Calculated properties

Calculations on an O atom (bonded to 2 Ga and 1 Zn; 2.48 Å from the defect) at an O vacancy (charge +2; the missing O was bonded to 2 Ga and 1 Zn; nearest metals Ga at 1.6 Å, Zn at 1.9 Å, Zn at 2.5 Å, Ga at 2.8 Å and Zn at 3.1 Å) in amorphous InGaZnO4 with DFT (r2SCAN) (remark: not checked against measurements; a learned potential made the glass; includes a lasting rearrangement of the glass; without the cell's charged background, about 0.2 eV higher per unit of positive charge; with the core hole its sign may differ) yield an initial-state O 1s core-level binding energy shift relative to the O average in the defect-free film of 0.29 eV and an initial-state O 1s core-level binding energy shift relative to the same atom in the defect-free structure of 0.22 eV.

Calculations on an O atom (bonded to 2 In and 2 Zn; to 2 In and 1 Zn without the defect; 2.69 Å from the defect) at interstitial H (charge -1; as H on metal; nearest metals Zn at 1.7 Å, In at 1.9 Å, Zn at 2.5 Å, In at 2.9 Å and Zn at 3.2 Å) in amorphous phase of In-Ga-Zn-O with 1:1:4 cation stoichiometry with DFT (r2SCAN) (remark: not checked against measurements; a learned potential made the glass; usually not the lowest form at this charge; without the cell's charged background, about 0.2 eV higher per unit of positive charge; with the core hole its sign may differ) yield an initial-state O 1s core-level binding energy shift relative to the O average in the defect-free film of -0.43 eV and an initial-state O 1s core-level binding energy shift relative to the same atom in the defect-free structure of 0.30 eV.

With DFT (r2SCAN), we obtain for an O atom (bonded to 2 In, 1 Ga and 1 Zn; 2.94 Å from the defect) at an O vacancy holding one H (charge +1; as H on metal; the missing O was bonded to 2 In and 2 Zn; nearest metals Zn at 1.8 Å, In at 2.2 Å, Zn at 2.6 Å, In at 3.1 Å and Ga at 3.1 Å) in amorphous In-Ga-Zn oxide (In:Ga:Zn = 3:1:1) (remark: not checked against measurements; a learned potential made the glass; without the cell's charged background, about 0.2 eV higher per unit of positive charge; with the core hole its sign may differ) an initial-state O 1s core-level binding energy shift relative to the O average in the defect-free film of 0.85 eV and an initial-state O 1s core-level binding energy shift relative to the same atom in the defect-free structure of 0.18 eV.